Calculated properties

(110)-oriented indium(III) phosphide surface, d$_{slab}$ = 6.3 Å; DFT (PBE); theoretical energy band gap: 0.71 eV; vs lab value: bulk InP (zinc blende, F-43m): band gap = 1.34 eV (300 K)
TiGeO4 (P63mc); DFT (PBEsol) (remark: doubtful); average nearest-neighbor distance: 1.748 Å; unit-cell parameter c: 9.416 Å; mean bond length at the Ge site for 4-fold coordination: 1.738 Å
Nb5S8 (C2/m), sheet, 1 layer; SevenNet-l3i5 (machine-learned potential) (remark: doubtful: it includes the strain energy of another functional's geometry); enthalpy of formation: -1.07 eV per atom
ZrMoN2 (P-6m2), O substituting for N, 1 in 18; DFT (PBE) (remark: doubtful: it includes the strain energy of another functional's geometry); substitution energy: -1.23 eV
(11-20)-oriented ZnGePAs surface (R3m, No. 160), d$_{slab}$ = 8.0 Å; DFT (PBE); theoretical energy band gap: 0.27 eV
CoNiGeSi (Pmc2$_1$, No. 26); SevenNet-0 (machine-learned potential) (remark: without LO-TO splitting); ω$_{max}$(Γ): 341 cm-1
trigonal Te (P3121), (0001) surface, 15.9 Å film; DFT (PBE); specific surface energy: 0.35 J/m^2
MoSSe (P6$_3$mc, No. 186), isolated sheet, 3-layer-thick film; r2SCAN+rVV10 (remark: doubtful); IP: 4.06 eV
Ti3F6Br4Cl2 (C2/m); PBE+D3(BJ) (remark: doubtful); average ε$_∞$: 3.663
Zn$_4$Se$_2$TeS (I-42m, No. 121); DFT (r2SCAN); enthalpy of formation: -0.79 eV per atom
Bi2Al4O9 (Pbam), neutral O vacancy (site 2 of 4), 30-atom cell, from the pure elements; DFT (r2SCAN) (remark: doubtful: it includes the strain energy of another functional's geometry); defect formation energy: 7.07 eV
(010)-oriented Co$_3$NiSi$_2$ surface (P2$_1$/m, No. 11), d$_{slab}$ = 3.7 Å; DFT (LDA); work function φ: 5.18 eV
Ga$_4$Se$_3$S, isolated sheet; DFT (PBE); average nearest-neighbor distance: 2.451 Å; out-of-plane distance between the outermost atoms: 4.882 Å; a: 3.778 Å; b: 6.533 Å; mean bond length at the Se site for 3-fold coordination: 2.493 Å; mean bond length at the S site for 3-fold coordination: 2.398 Å
Ni$_3$Sn (P6$_3$/mmc, No. 194), point defect Pb$_{Sn}$, substitution level 1/6; DFT (PBE) (remark: doubtful: it includes the strain energy of another functional's geometry); substitution energy: 1.16 eV
4H-strontium manganese trioxide; DFT (PBE) (remark: not the ground state); a: 5.505 Å; unit-cell parameter c: 9.187 Å; crystallographic density D$_x$: 5.250 g/cm^3; average nearest-neighbor distance: 2.076 Å; mean bond length at the Sr site for 12-fold coordination: 2.794 Å; vs lab value: a = 5.443, c = 9.07 Å (4H)
TaWMo2S5Se3 (Pm); r2SCAN+rVV10; theoretical energy band gap: 0.00 eV
(10-10)-oriented zirconium mononitride surface (P6$_3$/mmc, No. 194), d$_{slab}$ = 10.9 Å; DFT (LDA); average nearest-neighbor distance: 2.220 Å; z$_{max}$ − z$_{min}$ of the slab's atomic positions: 9.554 Å; minimum distance between any two atoms: 2.177 Å
SnSi2Ge3 (P3m1), Al substituting for Sn, 1 in 4; DFT (PBEsol); density of states within about 0.4 eV of the Fermi energy: 0.099 states/eV per atom
(11-20)-oriented PdAgCuIn surface (P3m1, No. 156), d$_{slab}$ = 9.1 Å; PW91; theoretical energy band gap: 0.00 eV
WSSe (Cm, No. 8), isolated sheet, 1L; PBE+D3(BJ) (remark: doubtful); EA: 3.98 eV
(11-20)-oriented Na$_2$ClBr surface (R-3m, No. 166), d$_{slab}$ = 15.9 Å; HSE06@PBE; theoretical minimum vertical band gap: 5.284 eV
diamond-cubic Ge (Fd-3m), (111) surface, 10.0 Å film, hydrogen-capped; DFT (LDA); excess energy per unit surface area vs. the bulk and free H$_2$ molecules: 0.166 J/m^2
SiSn (Cm), (010) surface, 8.4 Å film, hydrogen-capped; DFT (PBEsol); distance between the slab's top and bottom atomic planes, not counting H: 6.522 Å; minimum interatomic distance excluding H atoms: 2.337 Å
(100)-oriented GaAlAs$_2$ surface (Pmn2$_1$, No. 31), d$_{slab}$ = 12.2 Å; DFT (r2SCAN); theoretical energy band gap: 1.30 eV